Calculated properties

HSE06 gives monoclinic palladium diphosphide (No. 15) (-2.4% axial strain along [001] at fixed cross-section) a calculated smallest valence-to-conduction band gap at the same k-point of 1.528 eV, an elastic strain energy of 11.73 meV per atom and a longitudinal stress in uniaxial tension (+) or compression (−) of -9.505 GPa.

TPSSh gives cubic SnRhZrLi (No. 216) (-1.5% (001) biaxial strain) a calculated smallest valence-to-conduction band gap at the same k-point of 2.209 eV.